{"formula": "trigonal Cd2AsI", "sg": "P3m1, #156", "case": "2D slab, 2L", "xc": "hybrid DFT (HSE06)", "theoretical E_g [eV]": 0.59}
{"formula": "trigonal ordered Mg0.5Zn0.5Te", "sg": "P3m1, #156", "case": "(11-20) facet, 8.8 Å thick film", "xc": "DFT-PBE", "theoretical E_g [eV]": 2.30}
{"formula": "zinc-blende cadmium(II) selenide", "sg": "F-43m, #216", "case": "(110) facet, 8.6 Å thick film", "xc": "HSE06@PBE", "theoretical E_g [eV]": 2.15, "measured": "bulk CdSe (sphalerite, F-43m): band gap 1.7 eV (300 K, direct)"}
{"formula": "monoclinic Hf3TiCN3", "sg": "Cm, #8", "xc": "DFT-PBEsol", "theoretical E_g [eV]": 0.00}